crystal & space group & case & functional & remark & net μ_spin per cell [Bohr magnetons] & max. atomic spin moment ms [Bohr magnetons] \\
\hline
Ga3Al4BN8 & Cm, No. 8 & neutral B self-interstitial (B(i)), 48-atom cell & DFT-LDA & - & 1 & 0.611 \\
barium metatantalate (BaTa2O6) & C2/m, No. 12 & W on the Ta site (W(Ta)), 1 in 12 & SOGGA & - & 1 & 0.680 \\
Sr3MoO6 & R-3, No. 148 & La on the Sr site (La(Sr)), 1 in 12 & r²SCAN & - & 1 & 0.531 \\
Rb2Li4SbBi & Pmm2, No. 25 & neutral Rb monovacancy (V(Rb)) (site 2 of 2), 32-atom cell & HSE & doubtful & 0.500 & 0.053 \\
Ba4SSe3 & R-3m & neutral Se vacancy (site 2 of 2), 32-atom cell & AM05 & doubtful: the moment doesn't fit the electron count, so bands are partly filled on this k-mesh & 1.335 & 0.016 \\
magnesium orthogermanate (Mg2GeO4) & R-3, No. 148 & neutral Mg monovacancy (V(Mg)) (site 1 of 2), 42-atom cell & GGA-PBEsol & - & 2 & 0.394 \\
Al6P3AsSb2 & P3m1 & Ge substituting for Al (site 4 of 6), 1 in 18 & r²SCAN & doubtful & 0.334 & 0.038 \\
CsVMo2O8 & P-3 & W substituting for Mo, 1 in 6 & vdW-DF2 & - & 6 & 1.624 \\